DFT results

We ran DFT (r2SCAN) on rhodium interstitial in amorphous Al2SiO5 (total charge +1, sample mean over the set of cells) (remark: not checked against measurements; a learned potential made the glass; an electronic state is unsure) and found that its barrier for 10 Å migration out of its deepest site is 1.75 eV.